{"formula": "lone Pb atom on a substrate-free pristine InSe single layer", "case": "where it lands, in a periodic sheet of 64 atoms", "xc": "HSE06+rVV10 on r²SCAN+rVV10 geometries", "energy of the highest occupied state referenced to the atom-side vacuum level [eV]": -5.02, "ε_LUMO relative to E_vac on the atom's side [eV]": -3.64}
{"formula": "isolated Cr atom on defective free-standing ML 1T-PtSe2 (one V_Se, upper Se sublayer)", "case": "where it lands from above, in a periodic sheet of 47 atoms", "xc": "HSE06+rVV10 on r²SCAN+rVV10 geometries", "energy of the highest occupied state referenced to the atom-side vacuum level [eV]": -5.52, "ε_LUMO relative to E_vac on the atom's side [eV]": -5.07}
{"formula": "isolated Pd atom on defective free-standing ML 1T-SnS2 (one V_S, upper S sublayer)", "case": "where it lands from above, in a periodic sheet of 47 atoms", "xc": "HSE06+rVV10 on r²SCAN+rVV10 geometries", "energy of the highest occupied state referenced to the atom-side vacuum level [eV]": -6.72, "ε_LUMO relative to E_vac on the atom's side [eV]": -4.77}
{"formula": "single Mo atom on freestanding 1H-WS2 monolayer with one S vacancy in the top S layer", "case": "where it lands from above, in a periodic sheet of 80 atoms", "xc": "HSE06+rVV10 on r²SCAN+rVV10 geometries", "energy of the highest occupied state referenced to the atom-side vacuum level [eV]": -5.76, "ε_LUMO relative to E_vac on the atom's side [eV]": -4.13}
{"formula": "one In atom on a perfect, vacancy-free 1T-PtSe2 ML sheet (freestanding)", "case": "where it lands, in a periodic sheet of 48 atoms", "xc": "r²SCAN+rVV10", "remark": "the spin state depends on the k-mesh", "energy of the highest occupied state referenced to the atom-side vacuum level [eV]": -4.34, "ε_LUMO relative to E_vac on the atom's side [eV]": -4.13}
{"formula": "one In atom on suspended single-layer 1T-PtS2 with a closest-spaced pair of V_S, one per face", "case": "where it lands, in a periodic sheet of 46 atoms", "xc": "r²SCAN+rVV10", "energy of the highest occupied state referenced to the atom-side vacuum level [eV]": -5.54, "ε_LUMO relative to E_vac on the atom's side [eV]": -4.94}
{"formula": "one Zn atom on suspended single-layer 1H-MoS2 with a pair of neighbouring V_S in the upper face", "case": "where it lands from above, in a periodic sheet of 79 atoms", "xc": "r²SCAN+rVV10", "energy of the highest occupied state referenced to the atom-side vacuum level [eV]": -5.49, "ε_LUMO relative to E_vac on the atom's side [eV]": -4.90}
{"formula": "isolated Au atom on defective free-standing ML 1T-HfSe2 (one V_Se, upper Se sublayer)", "case": "where it lands from above, in a periodic sheet of 47 atoms", "xc": "HSE06+rVV10 on r²SCAN+rVV10 geometries", "remark": "the spin state depends on the k-mesh", "energy of the highest occupied state referenced to the atom-side vacuum level [eV]": -5.00, "ε_LUMO relative to E_vac on the atom's side [eV]": -4.71}
{"formula": "free-standing defect-free H-phase MoS2 monolayer with one Ir adatom, at 2% biaxial tensile strain", "case": "where it lands, in a periodic sheet of 81 atoms", "xc": "r²SCAN+rVV10", "energy of the highest occupied state referenced to the atom-side vacuum level [eV]": -5.55, "ε_LUMO relative to E_vac on the atom's side [eV]": -5.22}
{"formula": "one Ru atom on free-standing monolayer 1H-MoTe2 with O in place of one Te of the upper face", "case": "where it lands from above, in a periodic sheet of 63 atoms", "xc": "r²SCAN+rVV10", "energy of the highest occupied state referenced to the atom-side vacuum level [eV]": -5.00, "ε_LUMO relative to E_vac on the atom's side [eV]": -4.28}
{"formula": "single Li atom on freestanding 1H-WS2 monolayer with one S vacancy in the top S layer", "case": "where it lands from above, in a periodic sheet of 80 atoms", "xc": "HSE06+rVV10 on r²SCAN+rVV10 geometries", "energy of the highest occupied state referenced to the atom-side vacuum level [eV]": -5.00, "ε_LUMO relative to E_vac on the atom's side [eV]": -3.93}
{"formula": "one Co atom on free-standing monolayer h-BN with a divacancy", "case": "where it lands, in a periodic sheet of 70 atoms", "xc": "r²SCAN+rVV10", "energy of the highest occupied state referenced to the atom-side vacuum level [eV]": -5.39, "ε_LUMO relative to E_vac on the atom's side [eV]": -3.83}